Computed values

| formula | symmetry | case | theory | remark | result |
|---|---|---|---|---|---|
| clean rutile TiO2 (110) surface | - | ordered monolayer of the sulfonic acid C10H5F17O3S (R-SO3H → RSO3* + H*, R = 1H,1H,2H,2H-perfluorodecyl, H* on a surface anion) | optB88-vdW on rev-vdW-DF2 geometries | not checked against measurements; sensitive to the slab's thickness; a small difference, which magnifies errors | differential reaction energy per molecule from 2.09 to 2.61 molecules/nm² (negative = favorable) -3.3 eV; differential reaction energy per molecule from 2.61 to 3.49 molecules/nm² (negative = favorable) -1.8 eV |
| pentatitanium trisilicide | P6_3/mcm, no. 193 | Ge-on-Si substitution | optB86b-vdW on r2SCAN geometries | not checked against measurements | defect formation energy of dissolved Ge, chemical potentials fixed by bulk Ge and bulk Si 0.13 eV |
| β-Si3N4(0001) with 6.0 NH2 and 6.0 NH per nm² | - | band of the antisymmetric deformation of CH3 bonded to N (mixed with the antisymmetric deformation of CH3 bonded to C; 2 modes per cell) at the reacting site after the step N-Hf(NH2)(NEtMe)2* + NH3 → N-Hf(NH2)2(NEtMe)* + HNEtMe (earlier: Hf(NEtMe)4 binds at N-H and loses NEtMe as HNEtMe, then NH3 replaces the grafted group's NEtMe with NH2, releasing HNEtMe), 1.5 nm² cell | r2SCAN+rVV10 | such values missed their lab check in r2SCAN+rVV10; the product may have lower forms | min. harmonic freq. in the band 1467 1/cm; maximum harmonic wavenumber among the band's modes 1495 1/cm |
| wurtzite AlN with B on 4.17% of the cation sites and Lu on 4.17% of the cation sites | - | stress-free, one quasi-random Al44B2Lu2N48 cell, uniform polarization reversal through the layered hexagonal structure | DFT-LDA | not checked against measurements | activation barrier for ferroelectric switching 217.8 meV per formula unit; energy of the switched state relative to the initial state, with the dopant sites unchanged -1.1 meV per formula unit; P_s along c (ΔP/2) 135.6 μC/cm2 |
| amorphous In-Ga-O with In:Ga = 3:1 | - | O atom (bonded to 4 In at 2.10 to 2.23 Å), defect-free quenched configuration #8 | r2SCAN meta-GGA | such values missed their lab check; a learned potential made the glass | ¹⁷O QCC (C_Q) -2.63 MHz; asymmetry parameter η of the electric field gradient tensor 0.86 |
| (Ga, F) co-substituted perovskite SrZrO3 (1 Ga on Zr sites and 1 F on O sites per 8 formula units) | - | lowest-energy configuration found, zero stress, space group P1, pseudocubic axes a ≤ b ≤ c, single-domain response at 0 K and constant strain | r2SCAN+rVV10 with PBEsol's Born charges and ε∞ | this method missed its lab check; the cell is polar, so this may be a frozen ferroelectric's response | ⟨ε_s⟩ 31.2; static relative permittivity along the a axis 29.7; b-axis static dielectric constant 29.6; total (ionic + electronic) dielectric constant in the c direction 34.3 |
| threefold-coordinated Si atom bonded to two Si and one O, close to the HfSiO4/Si(001) interface | - | 0.7 Å into the Si from interface 1, the upper (001) face of Si against HfSiO4, total charge 0, reaction: Si-H + H′2 → Si-H′ + HH′ | HSE06 hybrid DFT | one path at one site in one model; this method missed its lab check | energy of the initial state with respect to a lone neutral passivated site and a free H2 molecule 0.27 eV; energy of the transition state with respect to a lone neutral passivated site and a free H2 molecule 2.34 eV |
| molybdenum disilicide | I4/mmm, no. 139 | cleavage fracture on a (001) plane decorated with F_Si substitutional defects, C11b, F areal density 2.44 atoms/nm², i.e. 1 per 4 primitive cells of the cleavage plane, no net charge, cleavage between layers separated by 1.33 Å, symmetric Si termination | r2SCAN meta-GGA | - | maximum atomic moment m_max at a rigid cleavage opening of 2.2 Å 0.13 μ_B; largest site magnetic moment with the two halves moved rigidly far apart 0.14 μ_B |
| amorphous Ga-Zn-O with Ga:Zn = 5:1 | - | Ga atom (neighbours O at 1.82, 1.83, 1.87 and 1.92 Å; nearest metal Ga at 2.98 Å; 2.06 Å from the defect) at an O vacancy (charge +2; the missing O was bonded to 3 Ga; nearest metals Ga at 2.0 Å, Ga at 2.1 Å, Ga at 2.7 Å, Ga at 2.9 Å and Ga at 3.3 Å) | HSE06 ΔSCF on r2SCAN geometries | not checked against measurements; a learned potential made the glass; includes a lasting rearrangement of the glass; without the cell's charged background, about 0.2 eV higher per unit of positive charge | Ga 2p binding energy relative to the average for gallium in the defect-free film 0.67 eV |
| a 5-atom Sb cluster on bare Si(100), with buckled dimers (p(2×2)) | - | lowest form found, unreacted with the surface | r2SCAN+rVV10 | this method missed its lab check; the intact adatom is only metastable | energy gain per atom on clustering of isolated adatoms (positive if clustering is favourable) 0.42 eV; dissociation energy for loss of one atom as an isolated adatom -0.10 eV |
| CH4 adsorbed on Ru/Si-terminated CsCl-type RuSi(110) precovered with 8.2 CH3 per nm² | - | 0.97 nm² of surface per periodic cell | rev-vdW-DF2 | the surface itself rearranges | intramolecular C–H bond length of the adsorbed species 1.10 Å |
| galena (lead sulfide) | Fm-3m, no. 225 | W-on-Pb substitution | r2SCAN+rVV10 | - | nearest-neighbor W-S distance (charge state +4) 2.40 Å; W displacement from the ideal lattice site, charge state +4 0.01 Å; nearest-neighbor W-S distance (charge state +3) 2.47 Å; W displacement from the ideal lattice site, charge state +3 0.00 Å; nearest-neighbor W-S distance (charge state +2) 2.49 Å; W displacement from the ideal lattice site, charge state +2 0.04 Å |
| HCN* dissociation to CN* + H* over Si-terminated HfSi(210) (lattice constants b < c < a) | - | - | harmonic transition-state theory on optB88-vdW//rev-vdW-DF2 | the same calculation in rev-vdW-DF2 missed its lab check on barriers | log₁₀ of the forward rate constant k_f (s⁻¹) at 200 °C 6.1; log₁₀ of the forward rate constant k_f (s⁻¹) at 300 °C 7.5; log₁₀ of the forward rate constant k_f (s⁻¹) at 400 °C 8.4; log10 of the reverse reaction rate per site in s⁻¹ at unit coverages and 300 °C 7.4; log10 of the reactive uptake coefficient per gas-surface collision at T = 300 °C 0.0 |
| (2×2)-O/Ir(111), 0.25 ML in fcc hollow sites | - | band of the bend of CH bonded to two C and Pt (mixed with the C-C stretch of CH bonded to two C and Pt; the 3rd highest in wavenumber of 6 such; one mode per cell) at the reacting site after the step Pt(MeCp)Me3 → C9H15Pt* + H* (Pt(MeCp)Me3 dissociates at a C-H bond of the ring's methyl), cell covering 1.0 square nanometres | rev-vdW-DF2 | not checked against measurements; the product may have lower forms | absolute IR intensity A per cell (E-field perpendicular to the surface) 0.6 km/mol |
| Ge dangling bond with three O back-bonds plus an added H atom near the interface between GeO2 and Ge(110) | - | 2.0 Å from interface 2 on the amorphous GeO2 side | HSE06 hybrid DFT | one site in one model; a lower structure may be missing; not checked against measurements | energy gained by binding H, relative to interstitial H 5.6 Å into a-GeO2, for E_F at the Ge valence-band edge 1.17 eV; H binding energy (positive if bound) relative to interstitial H 5.6 Å into amorphous GeO2, Fermi level at mid-gap of Ge 1.50 eV |
| amorphous In-Ga-Zn-O (In:Ga:Zn = 10:1:1) | - | In atom (neighbours O at 2.10, 2.15, 2.19, 2.29, 2.31 and 2.37 Å; nearest metal In at 3.32 Å), defect-free quenched configuration #6 | r2SCAN meta-GGA | not checked against measurements; a learned potential made the glass | initial-state chemical shift of the In 1s binding energy from its mean in the defect-free film 0.15 eV |